Simulation summary

- P42/nmc tetragonal HfO2:(Y,F), Y on 12.5% of cation sites, F on 6.25% of anion sites, stress-free, Hf28Y4O60F4 SQS supercell, one configuration: r2SCAN+rVV10 (remark: the tetragonal cell is distorted, and is tetragonal only on average) average AIM (Bader) charge of Y 2.27 e, average AIM (Bader) charge of Hf 2.74 e, average AIM (Bader) charge of O -1.37 e, average AIM (Bader) charge of F -0.81 e
- 4H-SiC (P63mc), B on Si's site, 4H polytype, charge -1, C3v symmetry, local vibrational mode: the highest of 3, mostly of atoms other than the defect's B, in a phonon gap: HSE06 at r2SCAN's lattice (remark: its lab check passed, but had no case like this) mode frequency (harmonic) 726 1/cm
- InGaZnO4 (P2/m), Li on Zn's site next to interstitial H, Ga and Zn ordered in rows, charge +1, spin 1/2, about C1 symmetry, nucleus: Ga with 5 O at 1.85 to 2.10 Å, 1.98 Å from the atom with the most spin: PBEsol on HSE06 geometries e²qQ/h for ⁶⁹Ga 15.9 MHz, Voronoi atomic spin population ρ -0.005 electrons
- gallium zinc oxide (amorphous, 5 Ga per 1 Zn), Ga atom (neighbours O at 1.82, 1.84, 1.86 and 1.97 Å; nearest metal Ga at 3.08 Å; 4.47 Å from the defect) at an O vacancy holding one H (charge 0; as H on metal; the missing O was bonded to 3 Ga; nearest metals Ga at 1.8 Å, Ga at 2.0 Å, Ga at 2.1 Å, Ga at 3.2 Å and Ga at 3.4 Å): LAK on r2SCAN geometries (remark: not checked against measurements; a learned potential made the glass; it may ionize in a larger cell; the isotropic part lacks core polarization; this form is never the stable one in HSE06) A_iso(⁶⁹Ga) 196 MHz, ⁶⁹Ga principal HFCC (smallest in magnitude) 193 MHz, ⁶⁹Ga hyperfine tensor eigenvalue of second-largest magnitude 193 MHz, largest-magnitude principal value of the ⁶⁹Ga hyperfine tensor 203 MHz
- gaseous AsBr3, name: arsenic tribromide: ωB97X-D3(BJ) charge on the As atom from Hirshfeld population analysis (HPA) 0.30 e, partial charge per Br atom (Hirshfeld) -0.10 e
- CH3NCH on Co(0001): RPBE//rev-vdW-DF2 (remark: the same calculation in rev-vdW-DF2 missed its lab check) formation energy relative to CH4(g), NH3(g) and H2(g) 3.02 eV
- gaseous MoO(acac)⁻, anion of: (acetylacetonato)oxomolybdenum: ωB97M-V//ωB97X-D3(BJ) (remark: spin-contaminated) ground-state multiplicity 1
- PtIn2 (Fm-3m), r2SCAN structure: LAK + Boltzmann transport with a constant mean free path (remark: not checked against measurements) three-axis average of the transverse orbital MR at a field-mean free path product of 100 T nm 0.37 %, three-axis average of the transverse orbital MR at a field-mean free path product of 1000 T nm 16 %, longitudinal orbital MR ratio [ρ(B) − ρ(0)]/ρ(0) at Bℓ = 100 T nm, three-axis mean 0.25 %, longitudinal orbital MR ratio [ρ(B) − ρ(0)]/ρ(0) at Bℓ = 1000 T nm, three-axis mean 10 %
- fluorinated β-Ga2O3(010), with 2.9 terminal F and 8.7 bridging F per nm², etch step *GaF3 + HF(g) → *GaF3-F + H (on 1 O) (HF splitting its H-F bond), periodic slab with a lateral area of 1.37 nm²: rev-vdW-DF2//r2SCAN+rVV10 (remark: not checked against measurements; the surface is metastable, as it has a lower form) ΔE_ads prior to reaction (< 0 when bound) -1.16 eV, energy change on forming the product from the separated reactants -0.74 eV
- gas-phase reaction AlH2Ph → AlH + C6H6: ωB97M(2)//PBE0-D3(BJ) (remark: not checked against measurements) ΔH‡_298K for a single step 306.3 kJ mol⁻¹
- wurtzite GaN (P63mc), P on N's site next to P on N's site, charge +2: r2SCAN meta-GGA (remark: such values missed their lab check) initial-state N 1s BE shift vs. the perfect crystal (avg. of 2 atoms, 2.9 Å from defect center) 0.54 eV, initial-state N 1s BE shift vs. the perfect crystal (avg. of 2 atoms, 3.1 Å from defect center) 0.93 eV, initial-state N 1s BE shift vs. the perfect crystal (avg. of 2 atoms, 3.5 Å from defect center) 0.61 eV, initial-state ΔBE(N 1s) vs. defect-free crystal (single atom at r = 3.7 Å from defect center) 0.71 eV, initial-state N 1s BE shift vs. the perfect crystal (avg. of 2 atoms, 4.7 Å from defect center) 0.95 eV
- bare (110)-oriented molybdenum surface, adsorbed product of the step OMe* → H2C=O* + H* (earlier: OMe is adsorbed alone), coverage = 0.89/nm2: r2SCAN on r2SCAN+rVV10 geometries (remark: the product may have lower forms) work function Φ of the adsorbate/substrate system 4.45 eV
- isolated neutral La–Bi atom pair, ΔE = E_pair − ΣE_atom, lowest electronic state identified: scalar-relativistic r2SCAN (remark: not checked against measurements; r2SCAN's free La atom has a configuration that isn't the lowest in CCSD(T); lacks spin-orbit coupling, which matters here) interatomic potential energy U(r) at r = 1.2 Å 175.6 eV, interatomic potential energy U(r) at r = 1.3 Å 121.0 eV, interatomic potential energy U(r) at r = 1.4 Å 84.51 eV, interatomic potential energy U(r) at r = 1.5 Å 59.27 eV, interatomic potential energy U(r) at r = 1.6 Å 41.35 eV, interatomic potential energy U(r) at r = 1.8 Å 19.41 eV
- individual O atom on a suspended single-layer h-BN membrane with an isolated nitrogen monovacancy, the relaxed defect's two sides differ, and one is called the upper: HSE06-D3(BJ) on r2SCAN+rVV10 geometries (remark: r2SCAN+rVV10 missed the one such barrier measured; only between two bound sites, not for getting free; leaving the opening costs more; partly strain, at r2SCAN+rVV10's lattice constant) barrier to pass through the sheet from where it lands (from above) 0.33 eV, barrier to pass through the sheet from where it lands (from below) 0.33 eV
- NiSi (Pnma), freestanding (100) thin film (t = 0.77 nm), 12 atomic planes, both sides ending in Si 0.87 Å above the adjacent Ni plane as cut, ordered Cl overlayer adsorbed on the upper side at 5.4 atoms nm⁻², current in the [001] direction at 300 K: RPBE on rescaled r2SCAN geometries (remark: not checked against measurements) ballistic conductance per unit width at E − EF = -0.2 eV 3.50 G₀/nm, ballistic conductance per unit width at E − EF = -0.1 eV 3.30 G₀/nm, ballistic conductance per unit width at E − EF = +0.1 eV 3.77 G₀/nm, ballistic conductance per unit width at E − EF = +0.2 eV 3.37 G₀/nm
- α-cristobalite SiO2(101) surface with 4.9 single silanol groups per nm², C atom (in C4H10Al; bonded to 2 H, C and Al; C-C 1.54 Å, C-Al 1.97 Å) of the adsorbed product of the step O-H* + AlEt3 → O-AlEt2* + C2H6, coverage = 0.61/nm2: r2SCAN on r2SCAN+rVV10 geometries (remark: the product may have lower forms) Bader atomic charge q(C) in the electronic ground state -0.65 e, atoms-in-molecules (AIM) charge on C with the core vacancy present and its charge counted -1.30 e, core-hole-induced increase in the adsorbate's Bader electron count (overestimates CT) 0.09
- zinc-blende AlSb, Mo_{Al} defect: HSE06 hybrid DFT PL band width W(300 K) for hole capture by the -1 state 0.22 eV
- initially bare bixbyite In2O3(111), after replacing 1.7 O per nm² by 2 F each, reaction O(surface) + F2(g) → 2 F(surface) + 1/2 O2(g), 1.78 nm² cell: HSE06//r2SCAN+rVV10 (remark: not checked against measurements) mean ΔE_rxn from zero up to this coverage -5.17 eV
- loss of H⁻ from H2CS on gas-phase electron attachment to leave neutral HCS: B2GP-PLYP-D3(BJ)//ωB97X-D3(BJ) (remark: not checked against measurements) thermodynamic threshold energy at 0 K 3.30 eV
- intermediate in the aqueous cleavage of the Si-N bond of Si(CH3)(OH)2-NHSiH3 (a cluster model of SiCN) by acid hydrolysis with H3O⁺, 3 further explicit waters, etchant at 1 mol/L, associative path; at this point: adduct: B3LYP-D4/C-PCM Si-N bond distance (bond to the leaving group) 1.985 Å
- NH2- and NH-covered beta-phase Si3N4(0001) (6.0 and 6.0 per nm², respectively), Hf atom (in AlCl2H5HfN3; bonded to 3 N, and to 4 N of the surface) of the adsorbed product of the step Hf-N-H* + AlCl3 → Hf-N-AlCl2* + HCl (earlier: HfCl4 binds at N-H and loses Cl as HCl, then NH3 replaces the grafted group's Cl with NH2, releasing HCl (three times)), coverage = 0.67/nm2: HSE06 ΔSCF on r2SCAN+rVV10 geometries (remark: its lab check passed, but had no case like this; its calibration, in a metal, may not carry over; the product may have lower forms; less sure for a transition metal in a compound) hafnium 4f7/2 ionisation energy referred to the adsorbate-free surface's vacuum level after calibration against a single measured line 19.29 eV
- otherwise H-covered Si(001)-2×1, with one P atom in the nearest like top site that isn't bonded to the site, reaction Cl* + H* → HCl(g) (recombinative desorption) at the two atoms of one dimer (Si-Cl and Si-H), no H on P, 2.36 nm² cell: r2SCAN+rVV10 (remark: not checked against measurements; a bare dimer is flat rather than buckled in some state) ΔE to the non-interacting products (reaction energy) 3.04 eV, energy change of reaction up to the adsorbed products 2.89 eV, E_des of the gaseous product 0.15 eV
- vapor-phase SiH4 addition to WO2Cl2 producing WO(SiH3)(OH)Cl2: transition-state theory with Eckart tunneling on ωB97M-V//ωB97X-D3(BJ) (remark: not checked against measurements; may be far slower at low pressure) log₁₀ reaction probability per collision (100 °C, high-pressure limit) -26.6, log₁₀ reaction probability per collision (200 °C, high-pressure limit) -21.9, log₁₀ reaction probability per collision (300 °C, high-pressure limit) -18.8, log₁₀ reaction probability per collision (400 °C, high-pressure limit) -16.5
- wurtzite AlN (P63mc), Ge on Al's site, charge -1: PBEsol (partly with r2SCAN force constants) + T-matrix (remark: not checked against measurements; the defect's scattering is probably a little low; a weak resonance can come from the cell's size) phonon-scattering resonance frequency f_res 2.5 THz
- the gas-phase dissociation W(CO)5(N2) → W(CO)4(N2) + CO: B2GP-PLYP-D3(BJ)//ωB97X-D3(BJ) (remark: not checked against measurements) D_0 2.01 eV
- intermediate along the Pt(CH3)2(CO)2 + SiH4 → Pt(SiH3)(CH3)(CO)2 + CH4 silylation pathway in the gas phase, singlet, with only the breaking Pt–C and forming Pt–Si bonds present among the reacting bonds: ωB97M-V//ωB97X-D3(BJ) (remark: not checked against measurements) enthalpy relative to the separated reactants at 298 K 32.6 kJ mol⁻¹
- the reaction Ru(CH3)Cp(CO)2* → Ru(CH2)Cp(CO)2* + H* on Ru(0001): r2SCAN+rVV10//rev-vdW-DF2 (remark: this method puts whole depositions too far uphill) reaction energy with each species adsorbed separately -0.81 eV
- CH3NH(ads) → CH3N(ads) + H(ads) on NiAl(110) with mixed Al/Ni termination: r2SCAN+rVV10//rev-vdW-DF2 (remark: the same calculation in rev-vdW-DF2 missed its lab check) reaction barrier measured from the adsorbed reactant 0.81 eV
- Cu (111), bare, reaction MoO2Cl2 → MoO2Cl* + Cl* at a full inhibitor layer of acetylacetone (enol) (bound by Hacac → C5H7O2* + ½ H2; 2.7 per nm²), less one molecule per cell,, cell footprint 1.48 nm², gas pressure set to 10 Pa: transition-state theory on rev-vdW-DF2//r2SCAN+rVV10 (remark: not checked against measurements; from a constrained structure, not a true saddle; the inhibitors move aside, over an unknown barrier; the product can fall back, so it assumes a further step that takes 1 s; with estimated vibrations) log10 of the net turnover frequency in s⁻¹ at 250 °C, neglecting competing reactions 2.7, log10 of the net turnover frequency in s⁻¹ at 400 °C, neglecting competing reactions -0.7, log10 of the net turnover frequency in s⁻¹ at 550 °C, neglecting competing reactions -2.9
- gas-phase reaction Si(tBu)(NMe2)3 → SiH(NMe2)3 + Me2C=CH2: ωB97M(2)//PBE0-D3(BJ) (remark: not checked against measurements) ΔH‡_298K for a single step 361.6 kJ mol⁻¹
- indium gallium oxide (amorphous, 3 In per 1 Ga), O atom (bonded to 4 In at 2.12 to 2.26 Å), quenched, defect-free, sample ID 1: r2SCAN with semicore states (remark: such values missed their lab check; a learned potential made the glass) ¹⁷O NMR quadrupolar coupling parameter C_Q 0.91 MHz
- zinc-blende AlAs, Mo_{Al} defect, defect conc. 1E20/cm3, q = +1, 2 unpaired e⁻, excl. free-carrier scattering: HSE06 (partly with r2SCAN force constants) + T-matrix and Boltzmann transport (remark: the same calculation in r2SCAN missed its lab check on dopants that give free carriers; the defect's scattering is probably a little low; leaves out scattering by the defect's spin or reorientation) lattice thermal conductivity (T = 300 K, boundary mean free path Λb = 20 nm) 7.25 W/(m K), lattice thermal conductivity (T = 300 K, boundary mean free path Λb = 100 nm) 15.3 W/(m K), lattice thermal conductivity (T = 300 K, boundary mean free path Λb = 1000 nm) 27.3 W/(m K)